Calculations on Ti substituting for Al in MgAl2O4 (Cmcm) (1 in 12) with HSE06 hybrid DFT yield a calculated largest energy gap near the Fermi level of 3.277 eV, a calculated ε(lowest unoccupied) − ε(highest occupied) of 3.277 eV, a net μ_spin per cell of 1 μB and a max. atomic spin moment ms of 0.711 μB.
With MACE-MPA-0 (machine-learned potential), we obtain for sodium germanide (NaGe₆) (Cmcm) a formation energy per atom of -0.03 eV/atom.
Calculations on calcium magnesium molybdenum oxide (Ca₂MgMoO₆) (Fm3̄m) with PET-MAD-S 1.6 (machine-learned potential) yield a polycrystalline Poisson's ratio ν (Hill average) of 0.257, an isotropic aggregate VP of 7.809 km s⁻¹, a transverse wave speed cT in a polycrystalline solid of 4.464 km s⁻¹ and a Debye temperature from elastic constants of 650.0 K.
With r2SCAN meta-GGA, we obtain for a V_{Rh}⁰ center (4-fold site) in scandium rhodium arsenide (ScRh₆As₄) (P6̄m2) (calculated in a cell of 33 atoms) a near-Fermi-level density of states (DOS, window half-width ≈ 0.4 eV) of 0.493 states/eV per atom.